ωB97M-V with measured sublimation enthalpies gives the reaction Ru(acac)2(CO)2(g) → Ru(s) + 3 C2H2(g) + 6 CO(g) + 4 H2(g) (acac: acetylacetonate) (remark: this method missed its lab check) a reaction enthalpy at 298 K of 11.78 eV.

r²SCAN+rVV10 gives rock-salt MgO with 5 Be for Mg in 16 formula units (one quasi-random cell, stress-free, space group P1) (remark: not checked against measurements) a mean bond length of Be of 1.605 Å, a shortest bond of Be of 1.508 Å, an effective coordination number of Be of 3.1, a largest displacement of Be from its ideal site of 1.12 Å, a mean bond length of Mg of 2.070 Å and a shortest bond of Mg of 1.935 Å.

r²SCAN+rVV10 predicts that antipolar orthorhombic (Pbca) HfO2 with Ba on 3.12% of the cation sites and compensating vacancies on 1.56% of the O sites (clamped to the polar phase's (001) plane at +1% biaxial strain, in its own lowest orientation, one quasi-random Hf31BaO63 cell) (remark: not checked against measurements) has a shortest edge of the pseudocubic cell of 4.973 Å, a middle edge of the pseudocubic cell of 5.069 Å and a longest edge of the pseudocubic cell of 5.305 Å.

LDA on r²SCAN+rVV10 geometries predicts that a free-standing HfO₂ slab (parent phase: polar orthorhombic Pca21, orientation: (011), cation layers: 8) (polar axis [001], 3 added O (peroxo) per side per 37 Å² cell) (remark: not checked against measurements; includes the effect of the field from its faces' net charge) has an excess energy per surface area (mean of both faces, relative to the crystal and free O2 at 0 K) of 2.049 J/m² and an energy relative to the bulk monoclinic (P21/c) phase and free O2 at 0 K of 642.2 meV per cation.

PBE0-D3(BJ)/SMD//B3LYP-D4 predicts that the cleavage of the Ga–O bond by aqueous H₂PO₄⁻ in the Ga(OH)₂(H₂O)-OGa(OH)₂(H₂O) cluster model of Ga₂O₃ (1 M etchant, 3 extra explicit solvent waters, competing path to the lowest found, bond from metal to incoming group forms first) (remark: this method missed its lab check; the metal has fewer neighbors than in many solids, so may react far more easily than its film; the metal may hold too few waters; ωB97M-V's barriers on metals are below measured ones; forms with a further bridge, which can be much lower, were left out) has a Gibbs energy barrier at 25 °C (largest rise from the reactants or any minimum reached first) of 31.7 kJ/mol.

harmonic transition-state theory on optB88-vdW//rev-vdW-DF2 predicts that the reaction CH2N* → HCN* + H* on Si/Ti-terminated C54-TiSi2(131) (axes a < b < c) (remark: the same calculation in rev-vdW-DF2 missed its lab check on barriers) has a log10 of the forward rate constant in s⁻¹ (200 °C) of 1.4, a log10 of the forward rate constant in s⁻¹ (300 °C) of 3.4 and a log10 of the forward rate constant in s⁻¹ (400 °C) of 4.9.

r²SCAN-D4//PBE0-D3(BJ) gives the gas-phase reaction ZrCl3(NEtMe) → ZrCl3(NHMe) + C2H4 (remark: not checked against measurements) an activation enthalpy at 298 K (one step) of 286.5 kJ/mol.

DFT (PBEsol) predicts that the solute element Mn at the (111)-oriented free surface of Cu [Fm3̄m, cubic] (Mn dopant occupying a step-edge Cu lattice site, one dopant per 7.6 Å step length, non-reconstructed (332) vicinal slab, 11.7 Å terraces, close-packed B-step with a triangular microfacet) (remark: converged only to about 0.04 eV) has a change in the work function from the clean surface's of -0.05 eV.

ωB97M-V//ωB97X-D3(BJ) gives the gas-phase dissociation GaBr3(CO)⁻ → GaBr2(CO)⁻ (as loosely held pieces) + Br (remark: not checked against measurements) a dissociation energy at 0 K of 2.25 eV.

DFT (r2SCAN) predicts that a Ga atom (bonded to 5 O; 3.76 Å from the defect) at interstitial H (charge +1; as a hydroxyl; nearest metals Ga at 2.4 Å, In at 2.6 Å, In at 2.6 Å, In at 2.9 Å and In at 3.2 Å) in indium gallium oxide (amorphous, 1 In per 1 Ga) (remark: such values missed their lab check; a learned potential made the glass) has a quadrupole coupling C_Q of ⁷¹Ga of 13.2 MHz and a field-gradient asymmetry η of 0.44.

PBEsol on r²SCAN+rVV10 geometries predicts that an MFM capacitor at 0 V (ferroelectric: tetragonal P4mm PbZr₀.₅Ti₀.₅O₃ (001), both electrodes: Cu (001)) (17 cation planes thick, ending in PbO, ordered alloy, fcc Cu strained to fit the film, single domain) (remark: the same calculation in r2SCAN+rVV10 missed its lab check; an interface reacted; includes any change in the interface's bonding) has a change in the electron barrier on polarization switching (pointing away from the electrode minus toward it) of 0.13 eV.

HSE06-D3(BJ)//r²SCAN+rVV10 predicts that the reaction Ni* + 2 Cl* + 2 THF(g) → Ni vacancy + NiCl2(THF)2(g) at a top Ni atom (originally bonded to 5 Cl) on NiCl2(10-14) (1.44 nm² cell) (remark: not checked against measurements) has an overall reaction energy per atom removed of 1.44 eV.

DLPNO-CCSD(T)/CBS//B3LYP-D4 plus ωB97M-V/SMD solvation predicts that the aqueous cleavage of the Si-H bond of SiH(SiH3)2-H (a cluster model of silicon) by OH⁻ (no further explicit waters, etchant at 1 mol/L, associative path) (remark: this method missed its lab check; with so few waters the separated reactants lie too high, so the etchant seems too reactive) has a Gibbs energy barrier at 25 °C (largest rise from the reactants or any minimum reached first) of 40.6 kJ/mol and a log10 of the Eyring rate per bond in s⁻¹ (25 °C, 1 mol/L of etchant) of 5.7.

TASK predicts that half-Heusler MgPdSb (remark: not checked against measurements) has a product ρλ of resistivity and mean free path (constant mean free path) of 11.5 ×10⁻¹⁶ Ω m².

DFT (r2SCAN) gives near-interface O vacancy in Si₂N₂O/Si(001) (site in the amorphous Si₂N₂O film, 2.8 Å off interface 2, CN = 2 (Si)) (remark: one site in one model; a metastable level in HSE06; the same calculation in HSE06 missed its lab check) a transition level above valence band of Si (+2/+1) of 0.39 eV.

rev-vdW-DF2 gives complex of Mo_Te and an adjacent in-plane V_Te in a free-standing 2H-phase MoTe₂ monolayer (remark: such values missed their lab check) a transition level above valence band (+2/+1) of -0.43 eV, a transition level below conduction band (+2/+1) of 1.54 eV, a transition level relative to the vacuum level (+2/+1) of -5.51 eV, a transition level above valence band (-1/-2) of 1.43 eV, a transition level below conduction band (-1/-2) of -0.32 eV and a transition level relative to the vacuum level (-1/-2) of -3.65 eV.

ωB97M-V//ωB97X-D3(BJ) predicts that the gas-phase dissociation CoCl(tmeda)⁺ → CoCl⁺ + tmeda (tmeda: tetramethylethylenediamine) (remark: not checked against measurements) has a dissociation energy at 0 K of 5.39 eV.

DFT (LDA) predicts that Ni-doped m-Hf₀.₅Zr₀.₅O₂ (P21/c), 6.25 cat% Ni, with 3.12% compensating O vacancies (stress-free, Hf₁₅Zr₁₅Ni₂O₆₂ SQS supercell, one configuration) (remark: not checked against measurements) has an energy relative to the polar Pca21 phase of -42.5 meV per formula unit.

HSE06 on r²SCAN geometries gives an O atom (bonded to 2 In and 1 Zn at 1.89 to 2.05 Å) in amorphous InGaZnO4 of low density (5.53 g/cm³) (defect-free, quenched sample 6) (remark: such values missed their lab check; a learned potential made the glass) a quadrupole coupling C_Q of ¹⁷O of 5.17 MHz.

DFT (r2SCAN) gives ordered B-for-Si substitution (1 per 32 Si sites) in Si [Fd3̄m, cubic] (Si₃₁B (I4̄3m), uncharged cell, pure shear stress on (111) along [112̄], other stresses zero) a strain normal to the plane (at 1.4% shear strain) of 0.0 %, a strain normal to the plane (at 3.5% shear strain) of 0.0 %, a strain normal to the plane (at 7% shear strain) of 0.0 %, a strain normal to the plane (at 10.5% shear strain) of 0.0 %, a strain normal to the plane (at 14% shear strain) of 0.0 % and a strain normal to the plane (at 17.5% shear strain) of -0.1 %.

HSE06 (relaxed in HSE06) predicts that nitrogen substituting for oxygen in amorphous indium zinc oxide with In:Zn = 1:5 (on the site of a host O formerly bound to Zn (1.94 Å), Zn (1.96 Å), Zn (1.96 Å) and Zn (2.03 Å)) (remark: a learned potential made the glass; not checked against measurements, and a related check on crystals missed; the RPA puts such levels lower in energy; one site in one model) has a transition level below conduction band (+1/-1) of 0.82 eV.

CCSD(T)//PBE0-D3(BJ) gives the gas-phase reaction Hf(NMe2)3(OSiMe3) → Hf(NMe2)3 + OSiMe3 (remark: not checked against measurements) a bond dissociation enthalpy at 298 K of 600.0 kJ/mol.

transition-state theory on r²SCAN+rVV10 predicts that pentakis(dimethylamido)tantalum adsorbed on amorphous Al2O3 with 7.2 OH per nm² (1.11 nm² cell, gas at 10 Pa) (remark: not checked against measurements; crowded by its periodic images; includes a rearrangement of the surface; one patch of a glass that a learned potential made; the slab has a lower form) has a log10 of the equilibrium fractional coverage by the intact molecule, ignoring reactions (250 °C) of -3.5.

PBEsol ΔSCF on r²SCAN+rVV10 geometries predicts that a C atom (in C3H9Si; bonded to 3 H and Si; one of 3 alike) of the adsorbed product of the step SiMe3(NMe2) → SiMe3* + NMe2* on clean InP(110) slab (adsorbed at an areal density of 0.68/nm²) (remark: not checked against measurements; the product may have lower forms) has a core-level C 1s binding-energy shift (relative to C bonded to 3 H and Si in gaseous SiMe3(NMe2)) of -0.90 eV.

PBEsol + Kubo-Greenwood gives a random distribution of aluminum vacancies in Al₃Ru₂ [I4/mmm, tetragonal] (12.0 defects per 100 lattice sites, i.e. 20% of the Al sublattice, static lattice, directionally averaged) (remark: not checked against measurements; the lattice partly rebuilt itself on relaxing; a cell changed shape, which a film might not allow; not fully relaxed) a residual resistivity of 186 μΩ cm and a residual resistivity per defect concentration of 16 μΩ cm per % of sites.

r²SCAN+rVV10 gives zb-GaN:B with B on 6.25% of cation sites (stress-free, Ga₄₅B₃N₄₈ SQS supercell, one configuration) (remark: not checked against measurements) an energy relative to the wurtzite phase of 12.0 meV per formula unit.

ωB97M-V//r²SCAN+rVV10 predicts that the reaction N-H* + Hf(NMe2)4 → N-Hf(NMe2)3* + HNMe2 (Hf(NMe2)4 = tetrakis(dimethylamido)hafnium) at a full inhibitor layer of butylamine (bound by BuNH2 → C4H11N*; 1.7 per nm²) on a-Si₃N₄ surface bearing 4.3 NH₂ groups and 4.3 NH groups per nm² (surface cell area 1.16 nm²) (remark: not checked against measurements; its edge-sharing tetrahedra may be unusually reactive; one patch of a glass that a learned potential made; the reference layer relaxed to a lower form; the slab has a lower form) has a transition-state energy (relative to the separated reactants) of -0.95 eV, an activation barrier (from the adsorbed state) of 0.49 eV, a shift of the transition-state energy by the inhibitor (inhibited less uninhibited surface, each at its best site) of 0.03 eV, a reaction energy (from the separated reactants to the adsorbed products) of -1.77 eV and a reaction energy (from the separated reactants to the separated products) of -1.21 eV.

hybrid DFT (HSE06) gives a C_{B} center in c-BN (uncharged, spin magnetic moment 1 μB) an on-site force constant of C (softest direction) of 20.1 eV/Å², an on-site force constant of C (intermediate direction) of 47.7 eV/Å² and an on-site force constant of C (stiffest direction) of 47.7 eV/Å².

PBE0-D3(BJ)//ωB97X-D3(BJ) predicts that the gas-phase abstraction reaction of AlH(CH₃)₂ with NH₂ to give AlH(CH₂)(CH₃) and NH₃ (remark: the same calculation in ωB97M-V missed its lab check on activation energies; the saddle lies below the separated products) has an activation enthalpy at 298 K (from separated reactants, doublet path) of -47.7 kJ/mol.

rev-vdW-DF2 predicts that a 0°-aligned MoSe₂/MoSe₂ bilayer (bottom layer AbA, top layer BcB) (stacking listed bottom to top, anions in uppercase, under an out-of-plane electric field D/ε0, positive pointing up, fixed atomic positions) (remark: not checked against measurements) has an out-of-plane electronic polarizability per area over ε0 (slope of the potential step against the field) of 11.38 Å.

r²SCAN-D4//ωB97X-D3(BJ) gives HfOI → HfI + O (gas phase) (remark: not checked against measurements) a bond dissociation energy at 0 K of 8.02 eV.

DFT (r2SCAN) predicts that an O atom (bonded to 4 In; 2.68 Å from the defect) at an O vacancy holding two H (charge 0; as two H on metals; the missing O was bonded to 4 In; nearest metals In at 2.1 Å, In at 2.2 Å, In at 2.7 Å, In at 3.0 Å and In at 3.5 Å) in indium zinc oxide (amorphous, 2 In per 1 Zn) (remark: not checked against measurements; a learned potential made the glass; the structure isn't a minimum in HSE06; with the core hole its sign may differ) has an initial-state O 1s binding-energy shift (relative to its element's mean in the defect-free film) of -0.37 eV and an initial-state O 1s binding-energy shift (relative to the same atom without the defect) of 0.11 eV.